Crystal; Symmetry; Case; Theory; off-center displacement of Mg (charge state 0) [Å]
rutile titanium(IV) oxide; P4₂/mnm, #136; Ti-site Mg; DFT-HSE06; 0.17